Computed values

Task: estimate the r2SCAN result for La2Ru3 in Cmce.
Answer: lightness (L*) 82, a* coordinate in CIELAB color space -1, CIE b* -1 and chroma (C*ab) 1

Q: What does r2SCAN give for Li2NiPdH6 in Fm-3m?
A: The lightness (L*) is 84, the a* coordinate in CIELAB color space is -10, the CIE b* is -8 and the chroma (C*ab) is 13.

Q: What does r2SCAN give for TiCu5Sn2 in P4/mmm?
A: The lightness (L*) is 81, the a* coordinate in CIELAB color space is 0.00, the CIE b* is 1 and the chroma (C*ab) is 1.

Q: What does r2SCAN give for TaZn5 in Cmmm?
A: The lightness (L*) is 76, the a* coordinate in CIELAB color space is 1, the CIE b* is 2 and the chroma (C*ab) is 2.

Q: What does r2SCAN give for PdPt2Cu in P4/mmm?
A: The lightness (L*) is 87, the a* coordinate in CIELAB color space is 0.00, the CIE b* is 4 and the chroma (C*ab) is 4.

Task: estimate the r2SCAN result for CaPd2Al2 in I4/mmm.
Answer: lightness (L*) 88, a* coordinate in CIELAB color space -1, CIE b* 10 and chroma (C*ab) 10

Q: What does r2SCAN give for TiAuGa in P63/mmc?
A: The lightness (L*) is 77, the a* coordinate in CIELAB color space is 0.00, the CIE b* is 3 and the chroma (C*ab) is 3.

Task: estimate the r2SCAN result for PtCuZn2 in P4/mmm.
Answer: lightness (L*) 82, a* coordinate in CIELAB color space 11, CIE b* 17 and chroma (C*ab) 20

Q: What does r2SCAN give for ScZr3P4 in P2/c?
A: The lightness (L*) is 66, the a* coordinate in CIELAB color space is 0.00, the CIE b* is -4 and the chroma (C*ab) is 4.

Q: What does r2SCAN give for MgInGa14 in Amm2?
A: The lightness (L*) is 95, the a* coordinate in CIELAB color space is 0.00, the CIE b* is 0.00 and the chroma (C*ab) is 0.00.

Q: What does r2SCAN give for Ta3GeB in Cmcm?
A: The lightness (L*) is 76, the a* coordinate in CIELAB color space is 1, the CIE b* is 4 and the chroma (C*ab) is 4.

Q: What does r2SCAN give for NiPd4Ag2 in Cmmm?
A: The lightness (L*) is 84, the a* coordinate in CIELAB color space is 0.00, the CIE b* is 3 and the chroma (C*ab) is 3.